DFT results

1. 2H-MoTe2 [P63/mmc], Mn substituting for Mo, 1 in 8: DFT-PBEsol total spin magnetic moment of the cell 1 Bohr magnetons, highest spin moment of any atom 2.663 Bohr magnetons